{"formula": "a free-standing (101) film of 5 cation layers cut from tetragonal (P42/nmc) HfO2", "case": "indexed on a 3.6 × 3.6 × 5.2 Å cell, with 4 × (O added as a peroxide) on each face per 45 Å² cell", "xc": "r2SCAN+rVV10", "remark": "not checked against measurements; it may have no barrier to the lower form; only metastable", "mean bond length of O bound to 3 cations (at the surface) [Å]": 2.10, "mean Bader charge of O bound to 3 cations (at the surface) [e]": -1.30, "mean bond length of O bound to 4 cations (at the surface) [Å]": 2.21, "mean Bader charge of O bound to 4 cations (at the surface) [e]": -1.35, "mean bond length of peroxide O bound to 2 cations (at the surface) [Å]": 2.17, "mean Bader charge of peroxide O bound to 2 cations (at the surface) [e]": -0.67}